crystal & case & theory & remark & binding energy offset of the tantalum 4f7/2 photoemission peak from the substrate's own peak [eV] \\
\hline
bare θ-TaN(0001), ending in Ta & surface Ta atom (bonded to 3 N, and to 2 C and 2 O of the adsorbate; 0.1 Å above the adsorbate-free surface's top heavy atom) beside reacted Mo(CO)6 (split into C5MoO5 (on Ta) and CO (on Ta)), adsorbed at a surface density of 1.12 × 10¹⁴ per cm² & RPBE ΔSCF on r2SCAN+rVV10 geometries & its lab check passed, but had no case like this; the surface is metastable, as it has a lower form; other products may be lower & -0.20 \\